Computed values

Ba1 Mn1 S5 Y2 (I4/mcm) by r²SCAN → site magnetic moment (max.) 3.99 μ_B, magnetization 0.00 T, lowest energy among non-FM spin configurations, referenced to FM -30 meV per magnetic atom
Cs3Ag3P2 (R-3m) by r2SCAN+rVV10 → volumetric mass density 5.30 g/cm^3, energy above the convex hull of competing phases -41 meV/atom, crystal binding energy relative to isolated atoms 2.78 eV atom⁻¹
Co2 F7 (P-1) by r²SCAN (remark: the magnetic order is undecided) → site magnetic moment (max.) 2.85 μ_B, magnetization 0.00 T, lowest energy among non-FM spin configurations, referenced to FM 0.0 meV per magnetic atom
Ba2 Cr1 O6 Os1 (P-6m2) by r2SCAN linear response, Monte Carlo → AFM transition temperature T_N from linear-response Jij 591 K
RbNaO (P4/nmm) by HSE → theoretical Eg 3.81 eV
Al2 Ga4 Lu1 Yb1 (P4/mmm) by r²SCAN → heat of formation -0.47 eV atom⁻¹
MnF4 (manganese tetrafluoride) (P-1) by r2SCAN+U → volume per atom 11.7 Å³ per atom
Al1 F3 He1 (Pm-3m), gap: HSE06, wavelength: 157, thickness: 500 by r2SCAN+rVV10 with independent particles and HSE06's gap, at 157 nm → sub-direct-gap refractive index n(157 nm) 1.42, birefringence at 157 nm (if below the direct band gap) 0.000
Cr5Se5S2Cl (Cm) by r²SCAN → heat of formation -0.94 eV atom⁻¹
Cr1 Li2 O3 (Immm) by r2SCAN+U → net magnetic moment μ 0.33 μ_B/atom
AgF2 (silver difluoride) (Pbca) by HSE → net magnetic moment μ 0.00 μ_B/atom
Fe3 Ga2 Si1 Zr3 (P-62m), non-spin-polarized by GGA-PBE → bulk elastic modulus 155 GPa
NiAs-type cobalt monoantimonide (P63/mmc) by r²SCAN → heat of formation -0.03 eV atom⁻¹ [experimental value: formation enthalpy = -41.8 kJ/mol (hexagonal, 298 K)]
rhombohedral K2LiAlF6 (R-3m) by r²SCAN → volumetric mass density 3.04 g/cm^3, energy above the convex hull of competing phases -29 meV/atom, crystal binding energy relative to isolated atoms 4.70 eV atom⁻¹ [experimental value: K2LiAlF6 (high-temperature form, P3m1): density = 2.998 g/cm³ (single crystal, X-ray density, X-ray diffraction)]
MgH2 (magnesium hydride) (Fm-3m) by r²SCAN → theoretical Eg 0.00 eV
B2 C1 Na1 O5 (P1) by HSE → theoretical minimum vertical gap between the valence and conduction bands 5.54 eV
Ba3 Hg1 O9 Ta2 (P-3m1) by r2SCANh → theoretical minimum vertical gap between the valence and conduction bands 4.74 eV, theoretical Eg^SOC 4.38 eV, volumetric mass density 8.39 g/cm^3, energy above the convex hull of competing phases 19 meV/atom
H6 Hg1 K2 Ni1 (Fm-3m) by r2SCAN+rVV10 → volume per atom 13.1 Å³ per atom
LiMgGaF6 (P42nm) by r²SCAN → volume per atom 10.5 Å³ per atom
Ag2V4O11 (silver vanadium oxide) (C2/m) by GGA-PBE → net magnetic moment μ 0.00 μ_B/atom
Li2TcCl6 (R-3) by r²SCAN → heat of formation -1.51 eV atom⁻¹
Br2 I1 Ti1 (Cmcm), bands: r2scan by r²SCAN → bandwidth W of the frontier d states 1.08 eV, dominant hopping parameter t for the frontier d bands 0.161 eV, spread of the on-site energies of the frontier d orbitals 0.12 eV
Li2 Ni4 O8 Te1 (I4/mmm) by a study of an altermagnet's splitting in HSE06 (with r2SCAN+U's k-mesh correction) → mean AM spin splitting at the HSE06 level 0.018 eV
As1 Li1 Mn2 S1 (P4/nmm) by r²SCAN → heat of formation -0.83 eV atom⁻¹